C21H18O [P-1]; r²SCAN+rVV10; V_zz(O): -18.0 ×10²¹ V/m²; η_Q(O): 0.29; magnitude of the O quadrupole coupling constant: 11.1 MHz; frequency of the uppermost O NQR line: 3.29 MHz
intermetallic CaAu4ZnGa2 [R-3m]; r²SCAN; width of the hyperbolic frequency range: 0.00 eV; average interband contribution to Im(ε) in the 800–2500 nm range: 42
intermetallic Zr2Rh2Al [Immm]; r²SCAN (remark: metallic, and in good metals electrons carry most of the heat); bulk/shear modulus ratio: 3.78; P-wave velocity V_P: 5.32 km s⁻¹; v_t: 2.35 km s⁻¹; Debye velocity: 2.66 km s⁻¹; Θ_D: 303 K; minimum lattice thermal conductivity κ_min: 0.82 W/(m·K)
intermetallic LaPt2Cu [R-3m]; r²SCAN; color coordinate L*: 79; CIELAB red-green coordinate a*: 0.00; b*: 2; chroma (C*_ab): 2